## t-zirconium dioxide, at 7.5 GPa
GW (G0W0 from PBE) results
calculated band gap: 5.6 eV
experiment: ZrO2 (tetragonal, P42/nmc) at ambient pressure: band gap = 5.8 eV

## L10 AuCu, +1% biaxial strain in the (001) plane
PET-OMat-S (machine-learned potential) results
energy relative to the unstrained cell: 0.332 meV/atom
mean in-plane stress, positive in tension: 0.333 GPa

## KLaHfSnO6 in P4mm
GGA-PBEsol results
lattice constant a: 4.064 Å
lattice constant c: 8.164 Å
density: 7.034 g/cm³
mean distance to the nearest neighbour: 2.188 Å
shortest distance from O to its first shell of neighbours: 2.014 Å
longest distance from O to its first shell of neighbours: 2.077 Å

## tetragonal Ca2MnVO6 in P4/mmm
SevenNet-0 (machine-learned potential) results
lowest optical phonon at the zone centre (negative if imaginary): -124.9 cm⁻¹

## half-Heusler TiPdSn
HSE results
calculated band gap: 0.8 eV

## ScBiSe2Te, nanosheet
WC results
remark: doubtful
ionization potential: 6.2 eV

## cubic dicobalt silicide in Fm-3m
GGA-PBEsol results
remark: without LO-TO splitting
top optical phonon: 434 cm⁻¹

## rhombohedral ZrSi3O8 in R3m
vdW-DF-C09 results
remark: doubtful: it includes the strain energy of another functional's geometry
energy of formation: -2.7 eV per atom

## tetragonal TaNbS5 in I4mm
GGA-PBEsol results
energy of formation: -0.5 eV per atom

## cubic SrNbO3
MACE-MPA-0 (machine-learned potential) results
energy of formation: -2.9 eV per atom

## Ba3ZrTi2O9 in P4/mmm, +1.5% shear strain between [110] and [001]
HSE results
calculated band gap: 3.2 eV

## CeCdCuO4 in I4mm, +1.5% uniaxial strain along [110], other dimensions held
SevenNet-0 (machine-learned potential) results
energy relative to the unstrained cell: 2.476 meV/atom
uniaxial stress, positive in tension: 4.085 GPa

## monoclinic MnCoTe2S2 in Pm, +3.6% biaxial strain in the (001) plane, other dimensions held
GGA-PBE results
remark: doubtful
density of states within about 0.2 eV of the Fermi level: 0.672 states/eV per atom
spin polarisation near the Fermi level: 13.52 %
largest spin moment on one atom: 2.890 μB
energy relative to the unstrained cell: 20.00 meV/atom
mean in-plane stress, positive in tension: 4.397 GPa

## rhombohedral In2CS in R3m
DFT-LDA results
remark: doubtful
density: 5.725 g/cm³
mean distance to the nearest neighbour: 2.242 Å
lattice constant a: 3.750 Å
mean distance from the In site to its first shell of neighbours: 2.184 Å

## hexagonal PbGe in P63mc
GGA-PBEsol results
density: 7.376 g/cm³
mean distance to the nearest neighbour: 2.731 Å
lattice constant a: 4.453 Å
lattice constant c: 7.338 Å
mean distance from the Pb site to its 4 nearest neighbours: 2.735 Å

## orthorhombic Ti3NiSi4 in Pmc21
GGA-PBE results
density of states within about 0.4 eV of the Fermi level: 0.555 states/eV per atom

## TiGeSi4N8 in Pm
GGA-PBEsol results
volume: 11 Å³ per atom

## tetragonal ordered Mg0.6Zn0.4S in I4/mmm
r²SCAN results
mean electron mass: 0.61 electron masses

## orthorhombic Au3Bi in Pmmn
GGA-PBE results
volume: 21 Å³ per atom

## trigonal Pb3GeSn2 in P3m1
r²SCAN results
density of states within about 0.2 eV of the Fermi level: 0.178 states/eV per atom

## rhombohedral sodium thioarsenite in R3c
DFT-LDA results
remark: without LO-TO splitting
top optical phonon: 346 cm⁻¹

## Li4SiGeO6 in Cm, -1.2% uniaxial strain along [001]
vdW-DF2 results
hole mass (harmonic mean over directions): 2.683 m_e
energy relative to the unstrained cell: 0.533 meV/atom
uniaxial stress, positive in tension: -1.283 GPa

## rhombohedral ordered Sn0.125Ge0.125Si0.75 in R3m
GFN1-xTB (tight binding) results
bulk modulus: 82 GPa

## rock-salt hafnium mononitride, -0.5% biaxial strain in the (001) plane
GGA-PBEsol results
lowest optical phonon at the zone centre (negative if imaginary): 506.0 cm⁻¹